* anatase TiO2 with 1 Zn for Ti and 1 interstitial Zn in 8 formula units, lowest arrangement found, stress-free, space group P1, the ideal anatase cell's axes a ≤ b: r2SCAN+rVV10 (remark: not checked against measurements) cell parameter a 3.812 Å, lattice parameter b 3.905 Å, unit cell parameter c 9.423 Å, formula-unit volume 35.07 Å^3, largest cell-angle deviation Δθ_max from 90° 0.3 degrees
* (2×1)-reconstructed Ge(100) surface with each dimer capped by one OH and one H and all OH on the same side of the row, band of the scissor of CH2 bonded to C and N (mixed with the antisymmetric deformation of CH3 bonded to C; antisymmetric deformation of CH3 bonded to N; 3 modes per cell) at the reacting site after the step O-H* + Hf(NEtMe)4 → O-Hf(NEtMe)3* + HNEtMe, 1.3 nm² supercell: rev-vdW-DF2 (remark: not checked against measurements; the product may have lower forms) IR intensity per cell with the field normal to the surface 0.5 km/mol
* Cu(111) slab with an adatom, reaction Cu* + Hacac(g) → Cu(acac)(g) + 0.5 H2(g) at the added Cu atom (originally bonded to 3 Cu), surface unit cell of 1.37 nm²: RPBE//r2SCAN+rVV10 (remark: not checked against measurements) energy change of the overall reaction per etched atom 1.21 eV
* gas-phase electron–CF3CH2OH collision process yielding the CF3CHOH⁺ fragment ion, a neutral H atom and 2 free electrons, parent molecule: 2,2,2-trifluoroethanol: B2GP-PLYP-D3(BJ)//ωB97X-D3(BJ) (remark: this method's mean absolute error is over its lab check's limit) thermochemical reaction threshold ΔE(0 K) 12.21 eV